First-principles data

compound & system & theory & minimum C-Ru distance [Å] & Bader partial charge on the C solute [e] & Voronoi volume of the C solute [Å3] \\
\hline
interstitial carbon at an asymmetric 70° grain boundary in hexagonal close-packed ruthenium, boundary planes (10 -6 -4 1)/(8 -6 -2 -9) & 94 sites prescreened with a machine-learned potential, this one at rank 9 from the most stable, 0.99 solute atoms per square nanometre & r²SCAN & 2.00 & -0.80 & 10.1 \\